First-principles data

orthorhombic intermetallic Fe3Pd2Pt (No. 65) was studied in r²SCAN, where its self-consistent r2SCAN anisotropy field equals 3.4 T, its dimensionless magnetic hardness calculated self-consistently with r²SCAN equals 1.07, its theoretical maximum BH product from self-consistent r2SCAN calculations equals 443 kJ/m³ and its magnetic polarization (J = μ_0M) from r2SCAN equals 1.49 T.
Fe4Co4C (I4/mmm) was studied in r²SCAN, where its self-consistent r2SCAN anisotropy field equals 0.2 T, its dimensionless magnetic hardness calculated self-consistently with r²SCAN equals 0.19, its theoretical maximum BH product from self-consistent r2SCAN calculations equals 262 kJ/m³ and its magnetic polarization (J = μ_0M) from r2SCAN equals 2.20 T.